First-principles data

Ti₆Si₂P in P6̄2m | GGA-PBEsol | electronic density of states near the Fermi level (within about 0.2 eV) 0.403 states/eV per atom | Hill shear modulus 93.21 GPa | Hill-averaged Young's modulus 233.6 GPa | elastic tensor component C11 289.7 GPa | elastic tensor component C12 97.42 GPa | elastic tensor component C13 107.0 GPa